First-principles data

DFT-r2SCAN predicts that Ba1 O2 S2 Sr1 Zn2 in P3m1 has a volume of 20.3 Å³ per atom.
PET-MAD-S 1.6 (machine-learned potential) gives Ba1 Rh1 Zn2 in R3m (remark: without LO-TO splitting) a highest optical phonon frequency at Γ of 206 cm^-1.